Calculated properties

* SiC (silicon carbide) in No. 216, Fe_Si at the Si core of the 90° Shockley partial dislocation, Burgers vector 1/6⟨112⟩, line along ⟨110⟩, glide plane (111), core structure: glide set, with the double-period reconstruction, one defect per 12.3 Å of line: HSE06 on r2SCAN geometries (remark: the same calculation in r2SCAN missed its lab check in Si) defect–dislocation interaction energy, attraction counted as positive, Fermi energy 0.64 eV above the valence band edge 2.54 eV, defect–dislocation interaction energy, attraction counted as positive, Fermi energy 2.23 eV above the valence band edge 0.99 eV